DFT results

PBEsol gives the LiMnF4(010) surface (space group P21/c) (11.6 Å thick film) an electron affinity of 5.64 eV.
HSE06 gives InAl2BN4 (space group P-42m) a calculated widest gap near the Fermi level of 3.322 eV and a calculated gap between filled and empty levels of 3.322 eV.
PBEsol predicts that Sr4Sb2O (space group I4mm) has an elastic Debye temperature of 251.4 K.
HSE06 gives a neutral vacancy on the Zr sublattice in a sheet of ZrS2Br2 (30-site supercell, all Δμ = 0 relative to the elemental phases) a formation energy of 8.83 eV.
TM gives the (10-10) surface of CrIr2 (space group P-62m) (6.2 Å film) a magnetic moment of 0.52 μB per atom.
PBEsol predicts that a neutral vacancy on the Ca sublattice (site 2 of 2) in Ca4MgTe5 (space group R-3m) (30-site supercell, all Δμ = 0 relative to the elemental phases) has a formation energy of 5.15 eV.
PBEsol predicts that the ordered Hg0.4Zn0.6Te(11-20) surface (space group R3m) (6.6 Å thick film) has an ionization energy of 5.10 eV.
HSE06 predicts that a neutral Cu-on-Au antisite in AuCu3Sn4 (space group P-3m1) (48-atom supercell) has a density of states within about 0.4 eV of the Fermi level of 0.289 states/eV per atom.
HSE06 gives alpha-WO3 (space group P4/ncc) a calculated widest gap near the Fermi level of 2.352 eV and a calculated gap between filled and empty levels of 2.352 eV. Measurements on WO3 (phase not stated) find a band gap of 2.7 eV (indirect, approximate).
HSE06 predicts that a neutral Au-on-Cu antisite in AuCu (space group Pmma) (supercell of 32 atoms, under copper-rich conditions) (remark: doubtful: it includes the strain energy of another functional's geometry) has a formation energy of 0.62 eV.
r²SCAN predicts that the Co3Cu(110) surface (space group P4/mmm) (5.2 Å thick film) (remark: doubtful: it includes the strain energy of another functional's geometry) has a surface energy of 2.25 J/m².
PBEsol gives Y2Pt3ZnCd2 (space group Cm) a volume of 19.6 Å³ per atom.